First-principles data

Q: What does rev-vdW-DF2 give for gold at the zinc position in AlCa2Zn3 (space group P63/mmc) (1 of 18 replaced) (remark: doubtful: it includes the strain energy of another functional's geometry)?
A: The substitutional energy is -1.01 eV.

Task: estimate the r²SCAN+SOC result for antimony at the phosphorus position (site 2 of 4) in AsGaIn2P2 (space group Cm) (1 of 12 replaced) (remark: doubtful: it includes the strain energy of another functional's geometry).
Answer: substitutional energy 0.78 eV

Q: What does N12 give for boron at the nitrogen position in InNTi2 MAX phase (1 of 8 replaced)?
A: The substitutional energy is 1.76 eV.

Q: What does PET-OMAD-S (machine-learned potential) give for Zn substituting for In in HfPdAgIn (space group F-43m) (1 in 8)?
A: The substitutional energy is 0.22 eV.

Task: estimate the r²SCAN-L result for bromine at the sulfur position (site 2 of 2) in Cd2MgS3 (space group Immm) (1 of 15 replaced) (remark: doubtful: it includes the strain energy of another functional's geometry).
Answer: substitutional energy 0.37 eV

Task: estimate the r2SCAN result for zinc at the cobalt position in CoHfInIr (space group F-43m) (1 of 8 replaced).
Answer: substitutional energy 0.46 eV

Task: estimate the PBEsol result for barium at the calcium position (next to 5 Ca, 8 Mg and 1 Sc) in Ca3Mg4Sc (space group P4/mmm) (1 of 12 replaced).
Answer: substitutional energy 0.21 eV

Task: estimate the MACE-MPA-0 (machine-learned potential) result for Cd substituting for Ga (site 1 of 3) in Sr2Pd3AuGa4 (space group P-4m2) (1 in 16).
Answer: substitutional energy 0.48 eV

Task: estimate the PBEsol result for rhodium at the tantalum position in α-tantalum hemicarbide (1 of 18 replaced).
Answer: substitutional energy 1.73 eV

Task: estimate the PET-OMAD-S (machine-learned potential) result for mercury at the aluminum position in Al2Ge4Sr3 (space group C2/m) (1 of 6 replaced).
Answer: substitutional energy 0.30 eV

Task: estimate the PET-OMat-S (machine-learned potential) result for manganese at the cobalt position (site 3 of 3) in Co5Fe6Pd (space group P-3m1) (1 of 15 replaced).
Answer: substitutional energy 0.53 eV

Q: What does r2SCAN give for nitrogen at the oxygen position in anti-CdI2-type dititanium oxide (1 of 9 replaced)?
A: The substitutional energy is 1.52 eV.

Q: What does HSE06 give for Pb substituting for Sr in α-SrCN2 (space group Pnma) (1 in 8)?
A: The substitutional energy is 4.17 eV.

Task: estimate the PET-OMat-S (machine-learned potential) result for arsenic at the phosphorus position (9-fold site) in CrNiP (space group P-62m) (1 of 9 replaced).
Answer: substitutional energy 1.26 eV

Task: estimate the HSE06 result for aluminum at the indium position in InNi4Zr (space group F-43m) (1 of 4 replaced).
Answer: substitutional energy -0.51 eV

Task: estimate the PET-OMAD-S (machine-learned potential) result for zinc at the gallium position (site 2 of 3) in Ga4IrLa2Pt3 (space group C222) (1 of 12 replaced).
Answer: substitutional energy 0.41 eV

Q: What does r²SCAN+SOC give for cadmium at the silver position in AgGa2Se4 (space group P-42m) (1 of 4 replaced) (remark: doubtful: it includes the strain energy of another functional's geometry)?
A: The substitutional energy is -1.41 eV.

Task: estimate the MACE-MPA-0 (machine-learned potential) result for arsenic at the antimony position in Sb2Sc3Te (space group C2/m) (1 of 10 replaced).
Answer: substitutional energy -0.80 eV

Task: estimate the PET-OMat-S (machine-learned potential) result for bismuth at the manganese position in L12 MnPt3 (1 of 8 replaced).
Answer: substitutional energy 1.50 eV

Task: estimate the BEEF-vdW result for Mg substituting for Ca in SrCaAuN (space group P21/m) (1 in 8) (remark: doubtful: it includes the strain energy of another functional's geometry).
Answer: substitutional energy 0.61 eV

Task: estimate the MACE-MPA-0 (machine-learned potential) result for silicon at the phosphorus position in AlAsGaP (space group P3m1) (1 of 9 replaced).
Answer: substitutional energy 1.74 eV

Task: estimate the SevenNet-0 (machine-learned potential) result for Br substituting for O in β-PbO2 (space group P42/mnm) (1 in 16).
Answer: substitutional energy 1.44 eV

Task: estimate the PET-MAD-S 1.6 (machine-learned potential) result for zinc at the indium position (next to 3 Cu, 6 In and 2 Ni) in CuIn3Ni (space group P3m1) (1 of 18 replaced).
Answer: substitutional energy 0.01 eV

Q: What does r²SCAN+D3(BJ) give for bromine at the oxygen position (site 1 of 4) in SrAl4O7 (strontium dialuminate) (space group C2/c) (1 of 28 replaced)?
A: The substitutional energy is 6.91 eV.

Task: estimate the PBEsol result for beryllium at the nickel position in Ni3C (nickel carbide) (space group R-3c) (1 of 24 replaced).
Answer: substitutional energy 0.20 eV

Task: estimate the HSE06 result for S substituting for C (site 3 of 3) in Ti8C4O3 (space group C2/m) (1 in 8).
Answer: substitutional energy 0.64 eV

Q: What does rVV10 give for Mo substituting for W in TiW2NbSe8 (space group P-6m2) (1 in 8)?
A: The substitutional energy is -0.43 eV.

Task: estimate the r2SCAN result for indium at the gallium position (13-fold site) in BaGa4Pd2Pt (space group R-3m) (1 of 16 replaced).
Answer: substitutional energy 0.17 eV

Q: What does PBEsol give for oxygen at the fluorine position (site 2 of 3) in F7FrY2 (space group Cmmm) (1 of 21 replaced)?
A: The substitutional energy is 4.23 eV.

Task: estimate the SevenNet-l3i5 (machine-learned potential) result for nitrogen at the oxygen position (next to 2 Ir and 1 Ru) in IrO4Ru (space group Cmmm) (1 of 16 replaced).
Answer: substitutional energy 2.51 eV

Task: estimate the r2SCAN result for molybdenum at the chromium position in hexagonal chromium disilicide (1 of 9 replaced).
Answer: substitutional energy -0.30 eV

Q: What does LDA give for rubidium at the strontium position in cubic double perovskite strontium aluminum tantalate (1 of 8 replaced) (remark: doubtful: it includes the strain energy of another functional's geometry)?
A: The substitutional energy is 4.86 eV.